First-principles data

compound; method; remark; result
dissociation of adsorbed Mo(C6H6) into adsorbed Mo and adsorbed C6H6 on the Si-terminated (112) surface of tetragonal MoSi2; r²SCAN+rVV10//rev-vdW-DF2; "the same calculation in rev-vdW-DF2 missed its lab check; only an estimate, as no saddle converged"; activation barrier from the adsorbed reactant 2.29 eV
the reaction cyclo[C(C(CH3)2)CHCHC(CH2)CHCH]* → cyclo[C(C(CH2)(CH3))CHCHC(CH2)CHCH]* + H* on Ru(0001); optB88-vdW//rev-vdW-DF2; the same calculation in rev-vdW-DF2 missed its lab check; "activation barrier from the adsorbed reactant 0.57 eV; energy of the transition state relative to the gas-phase reactant -3.55 eV"
the reaction Al(CH3)I* → Al(CH3)* + I* on Al-terminated Al3Ta(110); optB88-vdW//rev-vdW-DF2; "the same calculation in rev-vdW-DF2 missed its lab check; the saddle has no imaginary mode on a rigid slab; the top lies below the separated reactants or products"; activation barrier from the adsorbed reactant 0.31 eV
loss of one H atom from adsorbed NH2 to the Rh(211) surface, leaving NH* and H*; optB88-vdW//rev-vdW-DF2; the same calculation in rev-vdW-DF2 missed its lab check; activation barrier from the adsorbed reactant 1.35 eV
the reaction SiHF* → SiH* + F* on Mo(321); RPBE//rev-vdW-DF2; -; activation barrier from the adsorbed reactant 0.51 eV
formation of Mo(CO)2* and CO* from Mo(CO)3* on the Mo/N-terminated (001) facet of β-phase Mo2N; r²SCAN+rVV10//rev-vdW-DF2; "the same calculation in rev-vdW-DF2 missed its lab check; the saddle has no imaginary mode on a rigid slab"; activation barrier from the adsorbed reactant 0.27 eV
CH3C(O)CC(CH3)O* dissociation into CH3C(C)O* and CH3CO* on Ir(111); rev-vdW-DF2; this method missed its lab check; activation barrier from the adsorbed reactant 0.73 eV
the reaction SiBr3I* → SiBr2I* + Br* on Si-terminated C49-TiSi2(021) (axes a < c < b); RPBE//rev-vdW-DF2; the reactant is unbound in this method, so this means little; activation barrier from the adsorbed reactant 0.27 eV
P(CH3)3* → P(CH3)2* + CH3* on Al-terminated θ-CuAl2(001); r²SCAN+rVV10//rev-vdW-DF2; the same calculation in rev-vdW-DF2 missed its lab check; "activation barrier from the adsorbed reactant 1.73 eV; energy of the transition state relative to the gas-phase reactant 0.41 eV"
the reaction Al(N(CH3)2)Cl* → Al(N(CH3)2)* + Cl* on Al-terminated γ-TiAl(110); rev-vdW-DF2; this method missed its lab check; activation barrier from the adsorbed reactant 0.81 eV
reaction Al(EtCp)Cl2* → AlCl2* + (EtCp)* on Al/Ni-terminated NiAl(110); optB88-vdW//rev-vdW-DF2; "the same calculation in rev-vdW-DF2 missed its lab check; the saddle has no imaginary mode on a rigid slab"; "activation barrier from the adsorbed reactant 0.51 eV; energy of the transition state relative to the gas-phase reactant -1.34 eV"